We ran r2SCAN on W7Ge3 [P4/mmm] and found that its ρ is 16.18 g cm⁻³, its ΔE vs. competing phases is 83 meV/atom, its cohesive energy Ec is 6.66 eV per atom and its N(EF) is 0.33 per eV per atom. We ran r²SCAN+rVV10 on Ni2Cr2Se5 [C2/m] and found that its ρ is 6.32 g cm⁻³, its ΔE vs. competing phases is 13 meV/atom and its cohesive energy Ec is 4.04 eV per atom. We ran r²SCAN+rVV10 on Sn3Se7 [C2/m] and found that its ρ is 5.60 g cm⁻³, its ΔE vs. competing phases is 25 meV/atom, its cohesive energy Ec is 3.31 eV per atom and its N(EF) is 0.08 per eV per atom. We ran r²SCAN+rVV10 on Zr2OSe3 [R-3m] and found that its ρ is 5.55 g cm⁻³, its ΔE vs. competing phases is 34 meV/atom and its cohesive energy Ec is 5.91 eV per atom.